First-principles data

Q: What does HSE06 + SOC give for the In₀.₂₅Al₀.₇₅As₀.₄₃₇₅Sb₀.₅₆₂₅/In₀.₀₆₂₅Al₀.₆₂₅Ga₀.₃₁₂₅As₀.₁₈₇₅Sb₀.₈₁₂₅ interface, (001) orientation, at the in-plane lattice constant of In₀.₀₆₂₅Al₀.₆₂₅Ga₀.₃₁₂₅As₀.₁₈₇₅Sb₀.₈₁₂₅?
A: The conduction-band offset (second layer minus the first layer) is 0.145 eV, the valence-band offset (first layer minus the second layer) is -0.197 eV, the computed band gap of the first layer is 1.42 eV and the computed band gap of the second layer is 1.37 eV.

Q: What does r2SCAN meta-GGA give for MnZnO₂ in Pmc2₁?
A: The modulus of rigidity is 30 GPa and the Young's modulus is 85 GPa.

Task: estimate the dielectric-dependent PBE0 result for the a-Si₀.₇B₀.₃O₁.₈₅/GaN heterojunction (remark: a learned potential made the glass).
Answer: computed Eg of the dielectric 10.3 eV

Q: What does r²SCAN+rVV10 give for Cr₂AlC(0001) [P6₃/mmc] grown on CuAlTe₂(110) [I4̄2d]?
A: The d_min (film–substrate) is 2.44 angstrom and the interfacial dipole shift is 0.567 eV.

Task: estimate the HSE06 + SOC result for the InₓGa₁₋ₓAs (x = 0.75)/GaAs₁₋ₓSbₓ (x = 0.8125) interface, (001) orientation, at the in-plane lattice constant of AlAs₀.₂₅Sb₀.₇₅.
Answer: conduction-band offset (second layer minus the first layer) 0.672 eV, valence-band offset (first layer minus the second layer) -0.476 eV, computed band gap of the first layer 0.319 eV and computed band gap of the second layer 0.515 eV

Q: What does r²SCAN+rVV10 give for I4/mmm In(101) on I4mm BaSrTi2O6(110) [perovskite (100)]?
A: The d_min (film–substrate) is 2.37 angstrom and the interfacial dipole shift is -0.138 eV.

Q: What does r2SCAN meta-GGA give for Co23B6 in Fm-3m?
A: The computed band-gap energy is 0.00 eV.

Task: estimate the r2SCAN meta-GGA result for L12 In₃Th.
Answer: formation energy per atom -0.46 eV atom⁻¹

Task: estimate the r²SCAN+rVV10 result for NaCl(100) [Fm3̄m] grown on KI(110) [Fm3̄m], lattice match 2.
Answer: work of separation 0.237 J/m^2, d_min (film–substrate) 3.12 angstrom and interfacial dipole shift 0.161 eV

Task: estimate the r²SCAN+rVV10 result for BaO(100) [Fm3̄m] grown on Ga₂AsP(100) [P4̄m2] [zincblende (110)], lattice match 2.
Answer: work of separation 0.849 J/m^2, d_min (film–substrate) 1.89 angstrom and interfacial dipole shift -2.87 eV

Q: What does r²SCAN+rVV10 give for Ti(101̄1) [P6₃/mmc] grown on LiBr(100) [Fm3̄m]?
A: The d_min (film–substrate) is 2.76 angstrom and the interfacial dipole shift is 1.67 eV.

Task: estimate the r²SCAN+rVV10 result for KLaO₂(0001) [R3̄m] grown on RbLaO₂(0001) [R3̄m].
Answer: work of separation 1.40 J/m^2, d_min (film–substrate) 2.89 angstrom and interfacial dipole shift -0.0348 eV

Q: What does r²SCAN+rVV10 give for YNbO₄(010) [C2/c] grown on C(110) [Fd3̄m]?
A: The d_min (film–substrate) is 1.45 angstrom.

Task: estimate the r²SCAN+rVV10 with HSE06 band edges result for CaSe(100) [Fm3̄m] deposited on LaOS(201) [Cmce].
Answer: valence-band offset (film minus the substrate) -0.460 eV and conduction-band offset (film minus the substrate) -0.127 eV

Task: estimate the r²SCAN+rVV10 result for La₃S₄Br in Pnma.
Answer: formation energy per atom -2.47 eV atom⁻¹

Q: What does r²SCAN+rVV10 with HSE06 band edges give for CaGeN₂(101) [I4̄2d] with an IrO₂(101) [P4₂/mnm] overlayer (remark: this method failed a lab check: a barrier's change between two metals on one substrate)?
A: The n-type Schottky barrier height is 2.72 eV and the p-type Schottky barrier height is 1.29 eV.

Task: estimate the GGA-PBEsol result for Ru₂YSi₂ in I4/mmm.
Answer: modulus of rigidity 83 GPa and Young's modulus 213 GPa

Task: estimate the r²SCAN+rVV10 result for Ta₂Se in bilayer form.
Answer: normal stiffness Kn 72.3 GPa/nm, shear stiffness 32.9 GPa/nm and van der Waals gap (nucleus to nucleus) 2.78 angstrom

Q: What does r2SCAN meta-GGA give for BeIr₂Mg₂ in P4/mbm?
A: The mean atomic volume is 15.1 A^3/atom.

Q: What does r²SCAN+rVV10 give for LiI(110) [Fm3̄m] grown on BaAgSb(112̄0) [P6₃/mmc], lattice match 3?
A: The work of separation is 0.484 J/m^2, the d_min (film–substrate) is 2.73 angstrom and the interfacial dipole shift is -0.0324 eV.

Task: estimate the r²SCAN+rVV10 result for CdSrSbF in P4/nmm.
Answer: net magnetic moment μ 0.00 μ_B/atom

Task: estimate the r²SCAN+rVV10 result for the interface between V(110) and Y₂SiO₅(1̄11).
Answer: interface spacing 1.18 angstrom

Task: estimate the HSE06 + SOC result for Mg0.125Zn0.875O/ZnO on Cd0.25Zn0.75O(0001).
Answer: conduction-band offset (second layer minus the first layer) -0.180 eV, computed band gap of the first layer 2.75 eV and computed band gap of the second layer 2.47 eV

Task: estimate the r2SCAN meta-GGA result for Nb2IrB2 in Cmmm (partner: Cu(001)).
Answer: r2SCAN work of adhesion to Cu(001) 3.05 J/m^2, wetting ratio Wad/2γ with Cu(001) (r²SCAN) 0.87 and specific interfacial energy in contact with copper (001) using the r2SCAN functional 1.26 J/m^2

Q: What does r²SCAN+rVV10 give for ScS(100) [Fm3̄m] grown on Pd₃Sn(100) [Pm3̄m]?
A: The work of separation is 2.31 J/m^2, the d_min (film–substrate) is 2.54 angstrom and the work function difference (film minus the substrate) is -2.23 eV.

Q: What does r2SCAN meta-GGA give for BeKAs in C2/m?
A: The compression modulus is 28 GPa.

Q: What does r²SCAN+rVV10 give for SnO₂(101) [P4₂/mnm] grown on AlNbO₄(201̄) [C2/m]?
A: The work of separation is 1.21 J/m^2, the d_min (film–substrate) is 2.05 angstrom and the interfacial dipole shift is 0.769 eV.

Q: What does r²SCAN+rVV10 give for Fm-3m ScSe(100) on Pm-3n Nb3Au(100), fit 2?
A: The work of separation is 2.04 J/m^2, the d_min (film–substrate) is 2.62 angstrom and the work function difference (film minus the substrate) is -1.51 eV.

Task: estimate the HSE06 + SOC result for the In₀.₇₅Al₀.₁₈₇₅Ga₀.₀₆₂₅As/In₀.₆₂₅Al₀.₃₇₅As₀.₆₈₇₅Sb₀.₃₁₂₅ interface, (001) orientation, at the in-plane lattice constant of In₀.₈₇₅Al₀.₁₂₅As.
Answer: conduction-band offset (second layer minus the first layer) 0.367 eV, valence-band offset (first layer minus the second layer) -0.226 eV, computed band gap of the first layer 0.651 eV and computed band gap of the second layer 0.791 eV

Task: estimate the HSE06 with spin-orbit coupling where it matters, over all directions result for Mg3Zn2In5N5S5 in Pmc21 (carriers: electrons).
Answer: effective mass of electrons 0.23 mₑ

Q: What does r²SCAN+rVV10 give for MgF₂(110) [P4₂/mnm] grown on TiO₂(110) [P4₂/mnm], lattice match 4?
A: The work of separation is 0.772 J/m^2, the d_min (film–substrate) is 1.92 angstrom and the interfacial dipole shift is 0.734 eV.

Task: estimate the PBEsol against the same mixture relaxed again result for AlCo₄Fe₅ in P4/mmm (compare: mixture).
Answer: energy above the competing phase assemblage at the GGA-PBEsol level 59 meV per atom